DFT results

r²SCAN predicts that La₃CuAu₃ in Imm2 has a field gradient Vzz (Cu) of 7.04 ×10²¹ V/m², a field gradient's asymmetry (Cu) of 0.10, a quadrupole coupling size (Cu) of 37.5 MHz and a highest NQR line (Cu) of 18.8 MHz.
r²SCAN gives Sc4IrZn2Al in R-3m a states at the Fermi level of 0.53 per eV per atom.